a-InGaZnO4 at a low density of 5.24 g/cm³, O atom (of a hydroxyl; neighbours Ga at 2.02 Å (which has 5 O), In at 2.06 Å (5 O); H at 0.981 Å; 0.98 Å from the defect) at interstitial H (charge +1; as a hydroxyl; nearest metals Ga at 2.5 Å, Ga at 2.6 Å, Zn at 2.6 Å, In at 2.7 Å and Ga at 2.9 Å) / LAK with a full core hole on r2SCAN geometries (remark: such values missed their lab check; a learned potential made the glass) / O K-edge XAS onset shift vs. the same atom in the defect-free structure: 2.21 eV / O K-edge XANES centroid shift (same atom, with defect minus without): 1.09 eV